{"compound": "Mn2CoInN", "space_group": "P4/mmm", "system": "+1% biaxial strain in the (001) plane", "method": "r²SCAN", "magnetization M [μ_B/atom]": 1.4}
{"compound": "monoclinic Na3Nb2S11", "space_group": "No. 15", "method": "PBEsol", "calculated energy gap [eV]": 1.2}